Calculated properties

SrCdOTe (Cmc21, #36) by DFT-PBEsol => electron effective mass 0.18 m_e
Ca2H2BrI (P4mm) by HSEsol (remark: doubtful) => hole mass (harmonic mean over directions) 0.763 m_e
TaNi5 (P-62m, #189), -1.5% [0001] uniaxial strain by r²SCAN+SOC => volume 11.4 Å³/atom
AlSb (P63/mmc, #194) by DFT-r2SCAN => formation energy 0.01 eV/atom [experiment: AlSb (F-43m): formation enthalpy -50.4 kJ/mol (298 K)]